{"formula": "Al", "sg": "Fm-3m", "case": "unsupported 2.99-nm-thick nanosheet with (100) faces, made, 15 atomic layers", "xc": "RPBE on rescaled r²SCAN geometries", "remark": "not checked against measurements", "energy per atom relative to the bulk crystal at 0 K [eV per atom]": 0.059, "excess energy per unit nominal surface area at 0 K [J m-2]": 0.86}
{"formula": "Mo", "sg": "Im-3m", "case": "unsupported 0.91-nm-thick nanosheet with (111) faces, made, 10 atomic layers", "xc": "PBEsol on rescaled r²SCAN geometries", "remark": "not checked against measurements", "energy per atom relative to the bulk crystal at 0 K [eV per atom]": 0.716, "excess energy per unit nominal surface area at 0 K [J m-2]": 3.38}
{"formula": "Ir", "sg": "Fm-3m", "case": "unsupported 1.77-nm-thick nanosheet with (110) faces, made, 13 atomic layers", "xc": "RPBE on rescaled r²SCAN geometries", "remark": "not checked against measurements", "energy per atom relative to the bulk crystal at 0 K [eV per atom]": 0.268, "excess energy per unit nominal surface area at 0 K [J m-2]": 2.61}